Calculated properties

r²SCAN gives WY6O12 (R-3) (+1% uniaxial deformation along [0001]) an energy relative to the unstrained cell of 0.843 meV/atom and a uniaxial stress, positive in tension of 2.159 GPa.